DFT results

| Compound | Space group | Case | Method | Remark | Workfunction [eV] |
|---|---|---|---|---|---|
| TiPd7 | I4/mmm | (100) surface, 5.8 Å film | PBEsol | - | 4.88 |
| VW4Si3 | I4/mcm | (101) surface, 4.3 Å film | PBEsol | - | 4.57 |
| CoTeI | Pmmn, #59 | 2D sheet, 2 monolayers | GAM | - | 5.05 |
| TaHf2VC4 (11-20) | R-3m, #166 | 4.7-Å-thick slab | HSE06 | - | 3.94 |
| GaPd2Pt3 (0 1 0) | C2/m, #12 | 4.2-Å-thick slab | HSE06 | - | 5.03 |
| Mo3Hf2Ge4 (0 1 0) | P21/c, #14 | 10.2-Å-thick slab | HSE06 | - | 3.79 |
| Au3CuIn2Sn6 | P-3m1 | (10-10) surface, 11.4 Å film | r2SCAN | - | 4.27 |
| RhAu3Cu4 | C2/m | (100) surface, 4.0 Å film | N12 | - | 4.73 |
| WTaN (11-20) | P3m1, #156 | 6.1-Å-thick slab | TM | - | 3.73 |
| Mn3Co4Ga | I4/mmm | (100) surface, 6.0 Å film | r2SCAN+rVV10 | - | 4.59 |
| Ti5Ru4Zn | P4/mmm | (101) surface, 9.0 Å film | HISS | - | 3.50 |
| AlFeMnMoV (11-20) | R3m, #160 | 8.1-Å-thick slab | r2SCAN | - | 4.83 |
| Pd2ZrMg (1 1 0) | P4/mmm, #123 | 9.1-Å-thick slab | mBEEF | - | 3.95 |
| ordered PtSe1.5Te0.5 | P21/m, #11 | 2D sheet, 2 monolayers | r2SCAN+D3(BJ) | - | 4.95 |
| GaMnNi2 (1 0 0) | I4/mmm, #139 | 5.6-Å-thick slab | MS0 | - | 4.42 |
| AlTaY (1 0 0) | P4/nmm, #129 | 6.1-Å-thick slab | optB86b-vdW | - | 3.61 |
| AuScBa (1 0 0) | P4/nmm, #129 | 14.5-Å-thick slab | rev-vdW-DF2 | - | 2.67 |
| In3Se2S2 (0 0 1) | C2/m, #12 | 13.3-Å-thick slab | r2SCAN+SOC | - | 4.62 |
| NpCl4 (1 1 0) | I41/amd, #141 | 11.6-Å-thick slab | PBEsol | doubtful | 6.31 |
| LaCrSe3 | Pnma | (010) surface, 5.9 Å film | SOGGA | - | 4.72 |
| Pd2Ti3 (1 1 0) | P4/mmm, #123 | 6.0-Å-thick slab | r2SCAN | - | 3.95 |
| CuRh3 (11-20) | P-6m2, #187 | 6.7-Å-thick slab | r2SCAN | - | 4.61 |
| Pd3Se | Cmcm | (100) surface, 3.8 Å film | r2SCAN | - | 4.41 |
| In2Au5Sb2 (10-11) | P-3m1, #164 | 13.7-Å-thick slab | r2SCAN | - | 4.57 |
| Ru5Rh | C2/m | (100) surface, 14.1 Å film | HSE06 | - | 4.59 |
| ZnPtSr2 (0 1 0) | P21/m, #11 | 4.4-Å-thick slab | r2SCAN+SOC | - | 2.64 |
| TaSe3 | P21/m | sheet, 2 layers | LDA | - | 5.22 |
| CaZnSn | - | (001) film, about 8 Å thick (on the ordered crystal's own axes) | WC | - | 2.77 |
| NiPd3Co3 (11-20) | R3m, #160 | 3.9-Å-thick slab | PBEsol | - | 4.70 |
| Zn2Au2Ti (1 1 0) | Cmcm, #63 | 8.2-Å-thick slab | r2SCAN+SOC | - | 4.30 |
| CuIr2Sc3 (1 0 0) | Cmmm, #65 | 6.8-Å-thick slab | PBEsol | - | 3.79 |
| Ni2Co3 (0001) | R-3m, #166 | 10.0-Å-thick slab | r2SCAN | - | 4.77 |